* amorphous phase of SiO2, one HCl molecule, at one supercell's bottleneck, ringed by 7 Si and 7 O atoms and centred 2.1 Å from the nearest atom of the empty host, with a closest H–O contact of 2.06 Å: r2SCAN on r2SCAN+rVV10 geometries (remark: not checked against measurements; a learned potential made the glass) Ea for permeation (highest transition state on the easiest route through the glass vs. the free gas) 1.34 eV, diffusion barrier (highest point on the lowest-barrier path through the glass, relative to the lowest-energy site) 1.50 eV